## Y₆InAs₂Te₃ (C2/m, monoclinic)
r2SCAN+rVV10 results
Vzz(In): 10.7 ×10²¹ V/m²
quadrupole asymmetry parameter for indium: 0.18
In NQCC (absolute value): 200 MHz
highest NQR transition frequency for In: 33.3 MHz
Vzz(As): 1.21 ×10²¹ V/m²
quadrupole asymmetry parameter for arsenic: 0.40

## Y₄SnSbN (Cmcm, orthorhombic)
r2SCAN+rVV10 results
Vzz(Sn): -4.07 ×10²¹ V/m²
quadrupole asymmetry parameter for tin: 0.08
Vzz(Sb): -4.60 ×10²¹ V/m²
quadrupole asymmetry parameter for antimony: 0.11
Sb NQCC (absolute value): 60.3 MHz
highest NQR transition frequency for Sb: 18.1 MHz

## Li2TaNbO4 (P-6m2)
DFT (r2SCAN) results
Vzz(Li): 0.032 ×10²¹ V/m²
quadrupole asymmetry parameter for lithium: 0.00
Li NQCC (absolute value): 0.031 MHz
highest NQR transition frequency for Li: 0.015 MHz
Vzz(Ta): 15.0 ×10²¹ V/m²
quadrupole asymmetry parameter for tantalum: 0.00

## TiNbRhAu (P4mm, tetragonal)
DFT (r2SCAN) results
Vzz(Ti): 0.58 ×10²¹ V/m²
quadrupole asymmetry parameter for titanium: 0.00
Ti NQCC (absolute value): 3.44 MHz
highest NQR transition frequency for Ti: 0.738 MHz
Vzz(Nb): 0.84 ×10²¹ V/m²
quadrupole asymmetry parameter for niobium: 0.00

## RbNa2As (Pmmn)
r2SCAN+rVV10 results
Vzz(Rb): 2.15 ×10²¹ V/m²
quadrupole asymmetry parameter for rubidium: 0.67
Rb NQCC (absolute value): 6.93 MHz
highest NQR transition frequency for Rb: 3.72 MHz
Vzz(Na): 2.04 ×10²¹ V/m²
quadrupole asymmetry parameter for sodium: 0.16

## Nb₅CrRu₁₀B₄ (P4/m, tetragonal)
DFT (r2SCAN) results
Vzz(Cr): 0.72 ×10²¹ V/m²
quadrupole asymmetry parameter for chromium: 0.00
Cr NQCC (absolute value): 2.61 MHz
highest NQR transition frequency for Cr: 1.31 MHz
Vzz(B): 0.12 ×10²¹ V/m²
quadrupole asymmetry parameter for boron: 0.93

## Cu₅ZnO₈ (F4̄3m, cubic)
DFT (r2SCAN) results
Vzz(Zn): 1.24 ×10²¹ V/m²
quadrupole asymmetry parameter for zinc: 0.00
Zn NQCC (absolute value): 3.67 MHz
highest NQR transition frequency for Zn: 1.10 MHz

## Sc₂MgSi₂ (P4/mbm, tetragonal)
DFT (r2SCAN) results
Vzz(Sc): 1.49 ×10²¹ V/m²
quadrupole asymmetry parameter for scandium: 0.73
Sc NQCC (absolute value): 7.93 MHz
highest NQR transition frequency for Sc: 1.60 MHz
Vzz(Mg): -0.05 ×10²¹ V/m²
quadrupole asymmetry parameter for magnesium: 0.00

## CaMg₃Cu (Cmmm, orthorhombic)
DFT (r2SCAN) results
Vzz(Ca): -0.86 ×10²¹ V/m²
quadrupole asymmetry parameter for calcium: 0.75
Ca NQCC (absolute value): 0.851 MHz
highest NQR transition frequency for Ca: 0.171 MHz
Vzz(Cu): -1.25 ×10²¹ V/m²
quadrupole asymmetry parameter for copper: 0.90

## Sc₁₁Ag₄Zn₉ (Cmmm, orthorhombic)
DFT (r2SCAN) results
Vzz(Ag): 4.64 ×10²¹ V/m²
quadrupole asymmetry parameter for silver: 0.76

## Zr6Zn23Si (Fm-3m)
DFT (r2SCAN) results
Vzz(Zr): 2.01 ×10²¹ V/m²
quadrupole asymmetry parameter for zirconium: 0.00
Zr NQCC (absolute value): 8.55 MHz
highest NQR transition frequency for Zr: 2.57 MHz
Vzz(Si): 0.00 ×10²¹ V/m²

## VNi₅In (P4/mmm, tetragonal)
DFT (r2SCAN) results
Vzz(V): -1.04 ×10²¹ V/m²
quadrupole asymmetry parameter for vanadium: 0.00
V NQCC (absolute value): 1.30 MHz
highest NQR transition frequency for V: 0.279 MHz
Vzz(In): -13.8 ×10²¹ V/m²
quadrupole asymmetry parameter for indium: 0.00